a-SiO2 (4.1 Si-CH3/nm²), surface C atom (bonded to 3 H, and to C of the adsorbate; 1.3 Å above the adsorbate-free surface's top heavy atom) beside reacted 3-hexyne (turned into C7H13 (with CH3 from the slab, on Si)), surface concentration Γ = 0.69 nm⁻² | HSE06 ΔSCF on r2SCAN+rVV10 geometries (remark: its lab check passed, but had no case like this; one small patch, and a learned potential made the glass; other products may be lower) | core-level C 1s binding energy (from the vacuum level of the adsorbate-free surface, calibrated to one measured line) 289.75 eV